Computed values

Q: What does transition-state theory on r2SCAN+rVV10 give for the reaction O-H* + HfCp2Me2 → O-Hf(C5H5)2Me* + CH4 (HfCp2Me2 = bis(cyclopentadienyl)dimethylhafnium) on a-SiO2 with a surface OH coverage of 4.1 per nm² (surface cell area 1.45 nm², p = 10 Pa) (remark: this method missed its lab check on sticking probabilities; a lower path may exist; one patch of a glass that a learned potential made; the slab has a lower form)?
A: The Arrhenius activation energy of the reaction from the adsorbed state (250 °C) is 0.38 eV, the log10 of the prefactor of the reaction from the adsorbed state in s⁻¹ (250 °C) is 12.4, the log10 of the rate constant of the reaction from the adsorbed state in s⁻¹ (250 °C) is 8.8, the log10 of the reverse rate constant in s⁻¹ (250 °C) is -7.5 and the log10 of the reaction probability per collision (250 °C) is 0.0.

Task: estimate the transition-state theory on rev-vdW-DF2//r2SCAN+rVV10 result for the reaction Hf(NMe2)4 → C8H23HfN4* + H* (by C-H scission; Hf(NMe2)4 = tetrakis(dimethylamido)hafnium) at a full inhibitor layer of pyridine (bound by pyridine → C5H4N* + ½ H2; 4.6 per nm²), less one molecule per cell, on clean molybdenum (110) surface (surface cell area 1.54 nm², p = 10 Pa) (remark: not checked against measurements; with estimated vibrations).
Answer: Arrhenius activation energy of the reaction from the adsorbed state (250 °C) 0.74 eV, log10 of the rate constant of the reaction from the adsorbed state in s⁻¹ (250 °C) 2.0, log10 of the reverse rate constant in s⁻¹ (250 °C) 7.2 and log10 of the reaction probability per collision (250 °C) -13.0

Q: What does transition-state theory on r2SCAN+rVV10 give for the reaction EtOH → OEt* + H* (by O-H scission; EtOH = ethanol) on clean copper (111) surface (surface cell area 0.88 nm², p = 10 Pa) (remark: this method missed its lab check on sticking probabilities)?
A: The Arrhenius activation energy of the reaction from the adsorbed state (250 °C) is 0.94 eV, the log10 of the prefactor of the reaction from the adsorbed state in s⁻¹ (250 °C) is 12.9, the log10 of the rate constant of the reaction from the adsorbed state in s⁻¹ (250 °C) is 3.8, the log10 of the reverse rate constant in s⁻¹ (250 °C) is 1.0 and the log10 of the reaction probability per collision (250 °C) is -6.8.

Q: What does transition-state theory on r2SCAN+rVV10 give for the reaction [C4H3N]H* + Hf(NMe2)4 → [C4H3N]Hf(NMe2)3* + HNMe2 (Hf(NMe2)4 = tetrakis(dimethylamido)hafnium) at a full inhibitor layer of pyrrole (bound by pyrrole → C4H4N* + ½ H2; 4.7 per nm²) on bare W(110) (1.48 nm² cell, gas at 10 Pa) (remark: not checked against measurements; an unconfirmed saddle; with estimated vibrations)?
A: The Arrhenius activation energy of the reaction from the adsorbed state (250 °C) is 1.05 eV, the log10 of the prefactor of the reaction from the adsorbed state in s⁻¹ (250 °C) is 8.5, the log10 of the rate constant of the reaction from the adsorbed state in s⁻¹ (250 °C) is -1.6, the log10 of the reverse rate constant in s⁻¹ (250 °C) is 6.2 and the log10 of the reaction probability per collision (250 °C) is -11.0.

Q: What does transition-state theory on r2SCAN+rVV10 give for the reaction phenol → OPh* + H* (by O-H scission) on clean ruthenium (0001) surface (surface cell area 1.01 nm², p = 10 Pa) (remark: this method missed its lab check on sticking probabilities)?
A: The Arrhenius activation energy of the reaction from the adsorbed state (250 °C) is 0.25 eV, the log10 of the prefactor of the reaction from the adsorbed state in s⁻¹ (250 °C) is 12.8, the log10 of the rate constant of the reaction from the adsorbed state in s⁻¹ (250 °C) is 10.4, the log10 of the reverse rate constant in s⁻¹ (250 °C) is 1.7 and the log10 of the reaction probability per collision (250 °C) is 0.0.

Q: What does transition-state theory on ωB97M-V//r2SCAN+rVV10 give for the reaction NH2* + phenol → OPh* + NH3 on amorphous Si3N4 with 4.3 NH2 and 4.3 NH per nm² (1.16 nm² cell, gas at 10 Pa) (remark: r2SCAN+rVV10 missed its lab check on sticking probabilities; its edge-sharing tetrahedra may be unusually reactive; one patch of a glass that a learned potential made; the slab has a lower form; with estimated vibrations)?
A: The Arrhenius activation energy of the reaction from the adsorbed state (250 °C) is 1.28 eV, the log10 of the rate constant of the reaction from the adsorbed state in s⁻¹ (250 °C) is 0.0, the log10 of the reverse rate constant in s⁻¹ (250 °C) is -1.6 and the log10 of the reaction probability per collision (250 °C) is -8.2.

Task: estimate the transition-state theory on rev-vdW-DF2//r2SCAN+rVV10 result for the reaction O-H* + SiMe(NMe2)3 → O-SiMe(NMe2)2* + HNMe2 (SiMe(NMe2)3 = tris(dimethylamino)(methyl)silane) on a-HfO2 with a surface OH coverage of 6.7 per nm² (surface cell area 1.19 nm², p = 10 Pa) (remark: this method missed its lab check on sticking probabilities; one patch of a glass that a learned potential made).
Answer: Arrhenius activation energy of the reaction from the adsorbed state (250 °C) 1.13 eV, log10 of the rate constant of the reaction from the adsorbed state in s⁻¹ (250 °C) 0.6, log10 of the reverse rate constant in s⁻¹ (250 °C) -3.9 and log10 of the reaction probability per collision (250 °C) -10.2

Q: What does transition-state theory on optB88-vdW//r2SCAN+rVV10 give for the reaction Mo(NtBu)2(NMe2)2 → Mo(NtBu)2(NMe2)* + NMe2* (Mo(NtBu)2(NMe2)2 = bis(tert-butylimido)bis(dimethylamido)molybdenum) at a full inhibitor layer of ethanol (bound by EtOH → C2H5O* + ½ H2; 6.7 per nm²) on bare TiN(100) surface (surface cell area 1.78 nm², p = 10 Pa) (remark: not checked against measurements; from a constrained structure, not a true saddle; with estimated vibrations)?
A: The Arrhenius activation energy of the reaction from the adsorbed state (250 °C) is 4.09 eV, the log10 of the rate constant of the reaction from the adsorbed state in s⁻¹ (250 °C) is -30.9 and the log10 of the reaction probability per collision (250 °C) is -43.3.

Task: estimate the transition-state theory on r2SCAN+rVV10 result for the reaction Mo(cht)(CO)3 → Mo(cht)(CO)2* + CO (Mo(cht)(CO)3 = tricarbonyl(cycloheptatriene)molybdenum) at a full inhibitor layer of (dimethylamino)trimethylsilane (bound by SiMe3(NMe2) + H* → SiC3H9* + C2H7N; 2.7 per nm²), less one molecule per cell, on a-Al2O3 with a surface OH coverage of 7.2 per nm² (surface cell area 1.11 nm², p = 10 Pa) (remark: not checked against measurements; an unconfirmed saddle; one patch of a glass that a learned potential made; the slab has a lower form; with estimated vibrations).
Answer: Arrhenius activation energy of the reaction from the adsorbed state (250 °C) 1.63 eV, log10 of the prefactor of the reaction from the adsorbed state in s⁻¹ (250 °C) 13.1, log10 of the rate constant of the reaction from the adsorbed state in s⁻¹ (250 °C) -2.6, log10 of the reverse rate constant in s⁻¹ (250 °C) 4.0 and log10 of the reaction probability per collision (250 °C) -13.1